| Formula | Space group | Functional | Formation enthalpy [eV per atom] |
|---|---|---|---|
| Ba₂SrO₃ | #164 | r2SCAN meta-GGA | -2.8 |